First-principles data

formula, system, theory, remark, ¹⁷O C_Q [MHz]
amorphous indium gallium zinc oxide with an atomic ratio of In:Ga:Zn = 3:1:2, "O atom (bonded to 4 In at 2.15 to 2.25 Å), defect-free, quenched sample 1", HSE06 on r2SCAN geometries, such values missed their lab check; a learned potential made the glass, -2.93